Simulation summary

A two-dimensional (2D) nanosheet of SnGeSSe was studied in HSE06 (remark: doubtful: the step to a band edge, which was taken from another method's bands, may not hold here), where its ionization energy equals 4.7 eV.

Sb substituting for Sn (Sb<sub>Sn</sub>) (next to 3 S and 3 Se) in ordered SnS<sub>1.25</sub>Se<sub>0.75</sub> (space group R3m) (12.5% Sb) was studied in r2SCAN, where its lattice constant a equals 7.497 Å, its lattice constant c equals 18.57 Å, its mean distance from the doped site to its 6 nearest neighbours equals 2.697 Å and its change in volume per atom equals 0.345 %.

The (100) surface of W2MoSi6 (space group Fmmm) (6.8 Å film) was studied in r2SCAN, where its work function equals 4.3 eV.

Within PBEsol, a (100)-oriented surface of CoCu (space group C2/m) (8.2 Å film) is found to have a density of states within about 0.2 eV of the Fermi level of 0.973 states/eV per atom, a spin polarisation near the Fermi level of -68.20 % and a largest spin moment on one atom of 1.711 μB.